| Compound | Space group | Case | Functional | Remark | Formation energy [eV] |
|---|---|---|---|---|---|
| Tl2ZrS3 | P2_1/m, monoclinic | neutral missing S atom (3-fold site), 24-atom cell, from the pure elements | HSE06 | doubtful: it includes the strain energy of another functional's geometry | 3.70 |
| Li2MgCoF6 | R3, rhombohedral | neutral missing F atom (site 1 of 2), 40-atom cell, from the pure elements | r²SCAN | doubtful: the cell's symmetry or starting geometry may have kept it from a lower structure | 6.21 |
| Ni3AgIn2 | P-6m2, hexagonal | neutral Ag antisite on the Ni site, 36-atom cell, from the pure elements | PET-OMat-S (machine-learned potential) | - | 0.63 |
| Mo3ReS6Se2 | Pmm2, orthorhombic | neutral Se self-interstitial, 24-atom cell, from the pure elements | LDA | doubtful: it includes the strain energy of another functional's geometry | 2.13 |
| Y2O2BrI | P4mm, tetragonal | neutral I antisite on the Br site, 48-atom cell, from the pure elements | r2SCAN+D3(BJ) | - | 0.59 |
| La2Zn2Al3 | P2_1/m, monoclinic | neutral missing Al atom (9-fold site), 28-atom cell, from the pure elements | HSE06 | doubtful: it includes the strain energy of another functional's geometry | 1.67 |
| W3MoS8 | P-6m2, hexagonal | neutral S antisite on the Mo site, 48-atom cell, from the pure elements | HSE06+D3(BJ) | doubtful: it includes the strain energy of another functional's geometry | 6.47 |
| Zr4C2NO | R-3m | neutral N vacancy, 32-atom cell, from the pure elements | MACE-MPA-0 (machine-learned potential) | - | 3.29 |
| Mg2CdZnO4 | Pm, monoclinic | neutral missing O atom (site 1 of 8), 64-atom cell, from the pure elements | r2SCAN+rVV10 | - | 3.12 |
| ThCo9Si2 | I4_1/amd, tetragonal | neutral missing Co atom (10-fold site), 24-atom cell, from the pure elements | HSE06 | doubtful: it includes the strain energy of another functional's geometry | 1.08 |
| MgPb3Sn2Te6 | P-1, triclinic | neutral missing Te atom (next to 2 Mg, 3 Pb and 1 Sn), 36-atom cell, from the pure elements | HSE06 | doubtful: it includes the strain energy of another functional's geometry | 2.21 |
| Ba4PdSeI2 | P2/m, monoclinic | neutral Pd self-interstitial, 32-atom cell, from the pure elements | PBEsol | - | 0.00 |
| Nb5S2 | P-1, triclinic | neutral S self-interstitial, 28-atom cell, S-rich | MACE-MPA-0 (machine-learned potential) | - | -0.33 |
| BaMgZn2Ga2 | P-3m1 | neutral Ga vacancy, 24-atom cell, from the pure elements | mBEEF | doubtful: it includes the strain energy of another functional's geometry | 1.07 |
| HfTiSi2O8 | Immm, orthorhombic | neutral Si antisite on the Ti site, 48-atom cell, from the pure elements | r²SCAN | - | 2.12 |
| TaMo3Se7Te | Cm, monoclinic | neutral missing Mo atom (next to 5 Se and 1 Te), 24-atom cell, from the pure elements | mBEEF | doubtful: it includes the strain energy of another functional's geometry | 4.32 |
| Mg14InSn | P4/mmm, tetragonal | neutral Mg self-interstitial, 32-atom cell, from the pure elements | HSE06 | doubtful: it includes the strain energy of another functional's geometry | 2.06 |
| Ca2RuRh3Si4 | P-4m2, tetragonal | neutral Ru self-interstitial, 30-atom cell, from the pure elements | r²SCAN | - | 1.76 |
| K2PdF6 | P-3m1, trigonal | neutral missing F atom, 27-atom cell, from the pure elements | r2SCAN+rVV10 | - | 2.95 |
| KNa2Cu3P2 | R-3m, rhombohedral | neutral missing P atom, 32-atom cell, from the pure elements | PBEsol | - | 2.94 |
| RbMnO2 | P-1, triclinic | neutral missing O atom (site 6 of 6), 24-atom cell, from the pure elements | r²SCAN | not the ground state; doubtful: the run may have ended in a false, metastable or unconverged electronic or spin state | 4.42 |
| Ca2H3Br | P-3m1 | neutral Br vacancy, 54-atom cell, from the pure elements | PBEsol+D3(BJ) | doubtful: it includes the strain energy of another functional's geometry | 4.69 |
| ScRhCu2 | P4/mmm, tetragonal | neutral missing Rh atom, 32-atom cell, from the pure elements | OFR2 | doubtful: it includes the strain energy of another functional's geometry | 2.29 |
| Pb3CdSeTe3 | Pmmm, orthorhombic | neutral Pb antisite on the Te site (site 1 of 2), 32-atom cell, from the pure elements | mBEEF | doubtful: it includes the strain energy of another functional's geometry | 1.72 |
| TaNiGe | P-62m | neutral Ge vacancy (next to 3 Ni and 6 Ta), 27-atom cell, from the pure elements | PBEsol | - | 2.38 |
| WMoSe2Te2 | - | neutral W-on-Mo antisite in a sheet, 36-atom cell, from the pure elements | PBEsol | - | 0.52 |
| Ruddlesden-Popper SrGd2Al2O7 | - | neutral missing Al atom, 48-atom cell, from the pure elements | r²SCAN | doubtful: the cells may be in different spin or electronic states, so their differences needn't come from the stated change | 13.22 |
| RuAuZn2 | P4/mmm, tetragonal | neutral Ru antisite on the Au site, 32-atom cell, from the pure elements | PBEsol | - | 1.90 |
| Cr2Ti3NbN6 | P3m1, trigonal | neutral missing Ti atom (site 3 of 3), 48-atom cell, from the pure elements | PBEsol | - | 3.52 |
| CaY6Se8 | Fm-3m, cubic | neutral B interstitial, 60-atom cell, from the pure elements | LDA | doubtful: it includes the strain energy of another functional's geometry | 2.25 |
| K2CrOF5 | C2/c, monoclinic | neutral missing K atom, 36-atom cell, from the pure elements | PBEsol | - | 4.72 |
| SrCuTeO6 | P312, trigonal | neutral O self-interstitial, 27-atom cell, from the pure elements | HSE06 | doubtful: it includes the strain energy of another functional's geometry | -0.28 |